DFT results

| crystal | space group | system | expt. | method | remark | result |
|---|---|---|---|---|---|---|
| PbS | I4/mmm | - | PbS (rocksalt, Fm-3m): smallest direct gap = 0.41 eV (300 K, direct) | LDA | - | calculated lowest direct band-gap energy E_dir 1.268 eV |
| AuCuBrI | P3m1, No. 156 | - | - | HSE06 | - | calculated lowest direct band-gap energy E_dir 1.273 eV; orientationally averaged effective hole mass (harmonic average) 0.527 mₑ |
| FeC6Ge2N6 | P-3 | on the lattice of FeC6Sn2N6 | - | RS-DDH | - | calculated lowest direct band-gap energy E_dir 6.113 eV |
| PbHg3SSe3 | P3m1, No. 156 | -4.5% isotropic strain within the (0001) plane | - | TPSS | doubtful: the gap is so narrow that the bands may be crossed or inverted | calculated lowest direct band-gap energy E_dir 0.034 eV |